First-principles data

Crystal  Case  Functional  Remark  Shortest Ru–Ru bond [Å]  max. Ru-Ru bond distance [Å]  r(Ru_surf–Mo_ads) [Å]
adsorbate-free Ru(0001)  surface Ru atom (bonded to 9 Ru, and to Mo of the adsorbate; level with the adsorbate-free surface's top heavy atom) beside the adsorbed product of the step MoO2Cl2 → MoO2Cl* + Cl*, adsorbate coverage of 0.99 per nm²  r²SCAN+rVV10  the product may have lower forms  2.60  2.82  2.48